First-principles data

r2SCAN+rVV10 gives CdPSb in C2 a bulk modulus of 41 GPa.
r2SCAN+rVV10 gives Sc2TiCo5B2 in P4/mbm a bulk modulus of 182 GPa.
DFT (r2SCAN) predicts that Co<sub>2</sub>Ge<sub>7</sub>Tb<sub>3</sub> in Cmmm has a bulk modulus of 105 GPa.
DFT (r2SCAN) predicts that Ag<sub>4</sub>Se<sub>5</sub>Te in P1 has a bulk modulus of 28 GPa.
r2SCAN+rVV10 gives As<sub>2</sub>CdGeRb in P-1 a bulk modulus of 29 GPa.
DFT (r2SCAN) predicts that CsCl-type AuLu has a bulk modulus of 107 GPa.
DFT (r2SCAN) gives InNi<sub>2</sub>Tb<sub>2</sub> in Cmmm a bulk modulus of 85 GPa.
DFT (r2SCAN) predicts that Sc3MgC4 in Immm has a bulk modulus of 146 GPa.
DFT (r2SCAN) gives Y2NS in R-3m a bulk modulus of 126 GPa.
DFT (r2SCAN) predicts that CsLa<sub>2</sub>NbO<sub>10</sub>Ti<sub>2</sub> in P4mm has a bulk modulus of 94 GPa.
DFT (r2SCAN) gives AlN<sub>2</sub>Sc<sub>3</sub> in P6<sub>3</sub>/mmc a bulk modulus of 134 GPa.
DFT (r2SCAN) gives Ga<sub>4</sub>Sr<sub>3</sub> in Immm a bulk modulus of 37 GPa.